Calculated properties

Within GGA-PBE, V(P)⁰ (next to 1 Al, 2 Ga and 1 In) in AlGa2In2P5 in Cm (30-atom cell, chemical potentials of the pure elements) (remark: doubtful: it includes the strain energy of another functional's geometry) is found to have a formation enthalpy of 2.98 eV.
V(N)⁰ (site 3 of 4) in Al3InN4 in Pm (32-atom cell, chemical potentials of the pure elements) was studied in rSCAN (remark: doubtful: it includes the strain energy of another functional's geometry), where its formation enthalpy equals 4.90 eV.
Within SCAN, Hf(i)⁰ in FeB-type HfSi (32-atom supercell, Hf-rich conditions) (remark: doubtful: it includes the strain energy of another functional's geometry) is found to have a formation enthalpy of 6.53 eV.
Within SCAN, V(Ge)⁰ (site 3 of 3) in SnGe3SeTe3 in P1 ((001) biaxial strain ε = -1% (indexed on the ordered crystal's axes), 32 atoms per cell, elemental reference states) (remark: doubtful: it includes the strain energy of another functional's geometry) is found to have a formation enthalpy of 0.14 eV.
In(i)⁰ in Ga2InN3 in P3m1 (36-atom cell, chemical potentials of the pure elements) was studied in PW91 (remark: doubtful: it includes the strain energy of another functional's geometry), where its formation enthalpy equals 7.56 eV.
Within MACE-MPA-0+D3(BJ) (machine-learned potential), Al(S)⁰ in Al2SeS in P-6m2 (32-atom cell, chemical potentials of the pure elements) is found to have a formation enthalpy of 3.81 eV.
Cu(i)⁰ in wurtzite GaN (36-atom supercell, Ga-rich conditions) was studied in r²SCAN (remark: doubtful: it includes the strain energy of another functional's geometry), where its formation enthalpy equals 5.83 eV.
In(Tl)⁰ in tetragonal InTlTe2 (32-atom cell, chemical potentials of the pure elements) was studied in PET-MAD-S 1.6 (machine-learned potential), where its formation enthalpy equals 0.47 eV.
B(Al)⁰ (site 3 of 3) in B2Al3P4As in R3m (40-atom cell, chemical potentials of the pure elements) was studied in r²SCAN+D3(BJ), where its formation enthalpy equals 0.80 eV.
Within SevenNet-0 (machine-learned potential), a neutral Ga vacancy (site 2 of 3) in InGa3N4 in P3m1 (32-atom cell, from the pure elements) is found to have a formation enthalpy of 6.92 eV.
Ta(Li)⁰ in ferroelectric TaLiO3 (40-atom cell, chemical potentials of the pure elements) was studied in GGA-PBEsol, where its formation enthalpy equals 3.76 eV.
Within SevenNet-0+D3(BJ) (machine-learned potential), Al(P)⁰ (next to 1 Al and 3 Ga) in AlGa5P2As4 in Pm (24-atom cell, chemical potentials of the pure elements) is found to have a formation enthalpy of 2.17 eV.
V(Ta)⁰ (next to 6 P) in Nb2Ta2AsP3 in Cm (24-atom cell, chemical potentials of the pure elements) was studied in GGA-PBE, where its formation enthalpy equals 4.14 eV.
Within MACE-MPA-0 (machine-learned potential), V(Cd)⁰ (next to 1 Se and 3 Te) in Cd8SSeTe6 in Pmm2 (32-atom cell, chemical potentials of the pure elements) is found to have a formation enthalpy of 1.51 eV.
V(Zn)⁰ in cubic spinel Ga2ZnO4 (28-atom cell, chemical potentials of the pure elements) was studied in GGA-PBEsol, where its formation enthalpy equals 6.54 eV.
Within PBE+D3(BJ), V(In)⁰ in Ga3InSe4 in P3m1 (biaxially strained by -1% in the (0001) plane, supercell of 32 atoms, pure-element chemical potentials) is found to have a formation enthalpy of 2.87 eV.
A neutral As vacancy (site 2 of 3) in Ga5AlP3As3 in Pm (24-atom cell, from the pure elements) was studied in PBE+D3(BJ) (remark: doubtful: it includes the strain energy of another functional's geometry), where its formation enthalpy equals 3.38 eV.
V(O)⁰ (next to 1 Hf and 1 Nb) in NbHfBa2O6 in P4/mmm (30-atom cell, chemical potentials of the pure elements) was studied in LDA (remark: doubtful: it includes the strain energy of another functional's geometry), where its formation enthalpy equals 7.23 eV.
V(P)⁰ (next to 2 Ga and 2 In) in AlGaIn2P4 in Pmm2 (32-atom cell, chemical potentials of the pure elements) was studied in GGA-PBEsol, where its formation enthalpy equals 2.78 eV.
Within PET-OMAD-S (machine-learned potential), V(N)⁰ (next to 2 Ge and 2 Si) in Si2GeN4 in Imma (28-atom cell, chemical potentials of the pure elements) is found to have a formation enthalpy of 3.33 eV.
V(H)⁰ (site 1 of 3) in H5As3O10 in P-1 (36-atom cell, chemical potentials of the pure elements) was studied in MACE-MPA-0+D3(BJ) (machine-learned potential), where its formation enthalpy equals 2.53 eV.
Within PET-OMAD-S (machine-learned potential), P(Zn)⁰ in ZrZn4P2As2 in P4/mmm (36-atom cell, chemical potentials of the pure elements) is found to have a formation enthalpy of 0.68 eV.
V(Zn)⁰ in HfZn2O4 in Fd-3m (28-atom cell, chemical potentials of the pure elements) was studied in SevenNet-l3i5 (machine-learned potential), where its formation enthalpy equals 5.20 eV.
Al(In)⁰ in AlGa2InP4 in Amm2 (32-atom cell, chemical potentials of the pure elements) was studied in LDA (remark: doubtful: it includes the strain energy of another functional's geometry), where its formation enthalpy equals -0.83 eV.
Within GGA-PBEsol, a neutral Pt-on-Au antisite in Pt3Au in C2/c (32-atom cell, Pt-rich) is found to have a formation enthalpy of 0.07 eV.
Within r²SCAN, a neutral In-on-P antisite (site 3 of 3) in In6NP5 in P2 (24-atom cell, from the pure elements) (remark: doubtful: it includes the strain energy of another functional's geometry) is found to have a formation enthalpy of 2.21 eV.
V(Ag)⁰ in AuAgF4 in I4/mcm (24-atom cell, chemical potentials of the pure elements) was studied in r²SCAN, where its formation enthalpy equals 1.94 eV.
A neutral Cd-on-Zn antisite (site 1 of 2) in MgCd2Zn2S5 in Cm (30-atom cell, from the pure elements) was studied in PET-OMAD-S (machine-learned potential), where its formation enthalpy equals 0.27 eV.
V(Se)⁰ (3-fold site) in HAlSe2 in Pnma (32-atom cell, chemical potentials of the pure elements) was studied in GGA-PBEsol, where its formation enthalpy equals 1.22 eV.
H(i)⁰ in monoclinic NaOH in P2_1/m (24-atom cell, chemical potentials of the pure elements) was studied in MACE-MPA-0+D3(BJ) (machine-learned potential), where its formation enthalpy equals 1.69 eV.
A neutral V vacancy in NbVC in P3m1 (27-atom cell, from the pure elements) was studied in GGA-PBEsol, where its formation enthalpy equals 4.59 eV.
V(Zn)⁰ in Zn2MgCdSe2Te2 in Cmm2 (32-atom cell, chemical potentials of the pure elements) was studied in revPBE (remark: doubtful: it includes the strain energy of another functional's geometry), where its formation enthalpy equals 2.60 eV.